Fe9O10 (space group P-1), (10-3) surface
functional: r²SCAN+U
E_ads(H) on an anion: -0.63 eV

HfVO5 (space group P2/c, #13), (011) facet, on: anion
functional: r²SCAN+U
E_ads(H) on an anion: -2.80 eV

Mg3Mo7O24 (space group P21), (001) surface, on: anion
functional: r²SCAN+U
E_ads(H) on an anion: -2.34 eV

Mo9O26 (space group P2/c), (010) surface
functional: r²SCAN+U
E_ads(H) on an anion: -0.94 eV